Computed values

formula	space group	system	functional	remark	result
monoclinic ZrO2	P21/c	Hg_Zr, spin magnetic moments of 1 and 0 μB in charge states -1 and -2, respectively	r²SCAN	one charge is never the lowest (negative U); such values missed their lab check	emission width at 0 K (electron capture at charge -1) 0.48 eV
amorphous In-Ga-Zn oxide (In:Ga:Zn = 2:1:3)	-	O atom (bonded to 1 In, 1 Ga and 2 Zn at 1.84 to 2.38 Å), defect-free, quenched sample 2	r²SCAN	such values missed their lab check; a learned potential made the glass	quadrupole coupling C_Q of ¹⁷O 2.13 MHz; field-gradient asymmetry η 0.63
bare amorphous InGaZnO4	-	etch step CF3I(g) → CF3 (on 1 O) + I (on 2 Zn) (CF3I breaking its C-I bond), 1.16 nm² cell	rev-vdW-DF2//r²SCAN+rVV10	not checked against measurements; one patch of a glass that a learned potential made	adsorption energy before reaction (negative if bound) -0.92 eV; reaction energy (from the separated reactants to the product) -2.60 eV
polar orthorhombic ZrO2 (space group Pca2_1) with 3.12% of the cations replaced by Sc and 3.12% by Nb	-	fully relaxed Zr30ScNbO64 supercell, one special quasi-random structure	r²SCAN	not checked against measurements	Hill bulk modulus 201 GPa; Hill shear modulus 105 GPa
gas-phase reaction Cu(dmap) + H2O → Cu(OH) + Hdmap	-	dmap: 1-dimethylamino-2-propoxo	ωB97M-V//PBE0-D3(BJ)	not checked against measurements; the saddle lies below the separated products; the reactants first form a complex; the barrier from the reactants' complex may be much higher	activation enthalpy at 298 K (one step, from separated reactants) -71.0 kJ/mol; Gibbs energy of activation at 298 K and 1 bar (one step, from separated reactants) -22 kJ/mol; Gibbs energy of activation at 500 K and 1 bar (one step, from separated reactants) 12 kJ/mol; Gibbs energy of activation at 700 K and 1 bar (one step, from separated reactants) 46 kJ/mol
reactant complex (RC) for the ligand-exchange reaction MoO2F2 + Al(CH3)2Cl → MoO2ClF + Al(CH3)2F in the gas phase	-	2S+1 = 1	PBE0-D3(BJ)//ωB97X-D3(BJ)	not checked against measurements	enthalpy at 298 K relative to the separated reactants -92.5 kJ/mol
threefold-coordinated Si atom (Si_3≡Si•) near the interface of HfO2/SiO2 on Si(001)	-	0.4 Å into the Si from interface 1, the upper (001) face of Si against SiO2, total charge +1, reaction: Si-H + H on an anion → bare Si + H2	r²SCAN	one path at one site in one model; the reactants have a lower arrangement; the products have a lower arrangement; the same calculation in HSE06 missed its lab check	reaction energy (final less initial state) 0.17 eV
gas-phase reaction ZnClBr → ZnBr + Cl	-	-	a collision-limit estimate on ωB97M(2)//PBE0-D3(BJ)	not checked against measurements	log10 of an upper bound on the high-pressure rate constant in s⁻¹ (200 °C) -30.2; log10 of an upper bound on the high-pressure rate constant in s⁻¹ (300 °C) -22.0; log10 of an upper bound on the high-pressure rate constant in s⁻¹ (400 °C) -16.3
RuSi	Pm-3m	freestanding 1.24 nm (110) film, 6 monolayers, 300 K, transport along [001]	PBEsol on rescaled r²SCAN geometries	not checked against measurements	ballistic conductance per width 12.0 G₀/nm; ballistic conductance per cross-sectional area 0.754 ×10¹⁵ S/m²; ratio to the bulk's ballistic conductance per area 1.66; ratio to the bulk's conductivity (at the same constant relaxation time) 1.22
NiI adsorbed on Al/Ni-terminated NiAl(110)	-	-	RPBE//rev-vdW-DF2	the same calculation in rev-vdW-DF2 missed its lab check	formation energy (against Ni(s), HI(g) and H2(g)) -0.49 eV
overlayer of O atoms on the mixed Si/Ti termination of C54-type TiSi2(131) (axes chosen so that a < b < c)	-	slab cell with a surface area of 1.11 nm²	RPBE//rev-vdW-DF2	not checked against measurements	mean formation energy per adsorbate (0.9 per nm², against O2(g)) -3.85 eV; mean formation energy per adsorbate (2.7 per nm², against O2(g)) -3.80 eV; mean formation energy per adsorbate (5.4 per nm², against O2(g)) -3.61 eV
O-vacancy defect near the interface of an amorphous HfO2 film on amorphous In3GaZn2O8	-	at a depth of 4.4 Å in amorphous HfO2 from interface 1, 3-fold coordinated by Hf	r²SCAN	one site in one model; shallow levels aren't counted; the defect moves or rebonds away from this site; a lower structure may be missing	stable charge across the gap of amorphous In3GaZn2O8 2 e